First-principles data

LDA+SOC gives the (11-20) CuUGe surface [P-6m2] (4.1 Å film) (remark: doubtful: it includes the strain energy of another functional's geometry) a surface energy of 1.8 J/m2. PBEsol gives the (101) Ti6CBi2 surface [I4/mmm] (9.7 Å film) a mean distance to the nearest neighbour of 2.277 Å, a distance between the film's outermost nuclei of 7.881 Å and a shortest distance between two atoms of 2.042 Å. PET-OMat-S (machine-learned potential) gives Na4InRh3Se8 [R-3m] an elastic Debye temperature of 255.2 K. HSE06 gives Sb_Al in manganese aluminum [P4/mmm] (1 in 16) (remark: doubtful) a net spin moment of the cell of 52.44 μB.